First-principles data

According to EV93, V_Se× (site 3 of 7) in trigonal Hf3SnSSe7 in P3m1, No. 156 (supercell of 36 atoms) (remark: doubtful: the moment doesn't fit the electron count, so bands are partly filled on this k-mesh) has a calculated widest DOS gap near the Fermi level EF of 0.381 eV and a calculated HOMO-LUMO gap of 0.000 eV.
At the HSE06 level, In_Ca in B1 CaO (substituted fraction x = 1/27) shows a calculated widest DOS gap near the Fermi level EF of 3.231 eV, a calculated HOMO-LUMO gap of 1.069 eV, a total magnetization of the cell of 1 μ_B and a maximum local spin moment of 0.280 μ_B. Experimentally, undoped CaO (Fm-3m) has a band gap of 6.9 eV (direct, optical).
According to GAM, P_Ge in tetragonal Zr3GeO8 in I-42m, No. 121 (substituted fraction x = 1/4) has a calculated widest DOS gap near the Fermi level EF of 3.886 eV and a calculated HOMO-LUMO gap of 0.000 eV.
According to HISS, KAcCl4 in P4/mmm has a calculated widest DOS gap near the Fermi level EF of 6.426 eV and a calculated HOMO-LUMO gap of 6.426 eV.